Simulation summary

- YIn2Al (space group #123): DFT (r2SCAN) modulus of rigidity 37.4 GPa, elastic modulus 94.3 GPa, Poisson's ratio 0.26, ρ 6.32 g/cm³, modulus of hydrostatic compression 65.3 GPa, universal anisotropy factor A_U 0.01
- Li2Al2CrSbO8 (space group #8): r²SCAN+U average Bader volume per Li atom 2.8 Å^3, average Bader volume per Al atom 3.2 Å^3, average Bader volume per Cr atom 7.5 Å^3, average Bader volume per Sb atom 9.1 Å^3, average Bader volume per O atom 13.2 Å^3
- AuSn5P4 (space group I4/mmm): DFT (r2SCAN) interband contribution to ε_2 at 0.5 eV 58, interband contribution to ε_2 at 0.75 eV 40, interband contribution to ε_2 at 1 eV 48, interband contribution to ε_2 at 1.25 eV 50, interband contribution to ε_2 at 1.5 eV 39, interband contribution to ε_2 at 2 eV 30
- Ag5Al2 (space group #12): DFT (r2SCAN) incompressibility 108 GPa
- Ag7Au5 (space group #25): DFT (r2SCAN) real part of the relative permittivity at 633 nm -15, imaginary part of the relative permittivity at 633 nm 1.8
- LaPt3Ge2 (space group #194): DFT (r2SCAN) color coordinate L* 76, redness (a*) 0.00, color parameter b* 7, CIELAB chroma 7
- Sc6Pt2In (space group #71): DFT (r2SCAN) DOS at the Fermi level (SOC included) 0.76 per eV per atom
- La2Zn3Al5 (space group P-4m2): DFT (r2SCAN) average Bader volume per La atom 23.4 Å^3, average Bader volume per Zn atom 21.1 Å^3, average Bader volume per Al atom 18.3 Å^3
- BaY5Bi6 (space group #12): r²SCAN+rVV10 Ba-5d N(E_F) per eV per Ba atom 0.15, Y-4d N(E_F) per eV per Y atom 0.14, Bi-6s N(E_F) per eV per Bi atom 0.002, Bi-6p N(E_F) per eV per Bi atom 0.30
- Mn2Sb3Te (space group #6): DFT (r2SCAN) E_f -0.2 eV/atom
- La2Pd3ZnAs4 (space group P-4m2): DFT (r2SCAN) volume per atom 20 A^3/atom
- CaNbO3 (space group R3c): DFT (r2SCAN) absorption cross section per particle volume (C_abs/V) for a small sphere immersed in water, 400 to 700 nm 8.9 μm²/μm³, absorption cross section per particle volume (C_abs/V) for a small sphere immersed in water, 700 to 1350 nm 43 μm²/μm³